Zr2SSe3 [Pmn21], nanosheet, 2-layer-thick film / r²SCAN+D3(BJ) (remark: doubtful) / ionization energy 5.98 eV
(100)-oriented Ta2MoSi2 surface [P4/mbm], 6.5 Å slab / PBEsol / ionization energy 4.54 eV
VMo7 [R-3m], hafnium incorporated on the vanadium sublattice (Hf_{V}), 1 of 4 replaced / HISS / density of states within about 0.4 eV of the Fermi energy 0.379 states/eV per atom
HgZn2S3 [R3], neutral Hg vacancy (site 1 of 2), 24-atom cell, from the pure elements / PBEsol / E_f 2.64 eV